| Formula | Space group | Theory | Energy release (−ΔE) on reactive uptake of N2 [eV per molecule] | Relative mass taken up as N2 in the first step [%] |
|---|---|---|---|---|
| Co5Mn24 | C2, no. 5 | DFT (r2SCAN) | 3.10 | 3.0 |